silicon(IV) oxide in P3121, #152, cleavage along the (11-20) plane, α-quartz-type, non-planar cleavage with the two halves interpenetrating by 1.05 Å, each oxygen-terminated | r²SCAN (remark: not checked against measurements; may depend on the slab's thickness) | unrelaxed cleavage energy (total for both faces) 7.60 J m⁻² | rigid W_sep per broken bond 5.46 eV
the fcc Rh(111) / about 10 Å of melt-quenched Ti2ON / fcc Rh(111) junction, the lowest in energy of 3 small samples, listed from the bottom up, close-packed rows parallel, the two leads aligned | RPBE (remark: the same calculation in r2SCAN missed its lab check; a learned potential made the glass) | rigid work of separation at the weakest rigid cut 2.73 J m⁻² | work of separation with relaxation, at the weakest rigid cut 2.59 J m⁻² | rigid-cut work of separation, lower Rh/Ti2ON 5.07 J m⁻² | unrelaxed work of separation of the Ti2ON/upper Rh interface 4.28 J m⁻²